C in place of one Ni atom 3.3 Å below the Ni/Si-terminated NiSi(010) surface, axes b < a < c, C relaxes off the site
functional: rev-vdW-DF2
remark: this method missed its lab check on pure metals
substitution energy (C taken from gaseous CH4 minus 2 H2, Ni returned to ferromagnetic solid Ni): 4.19 eV
segregation energy (from the like site 5.0 Å deep, negative if this site is favored): -0.22 eV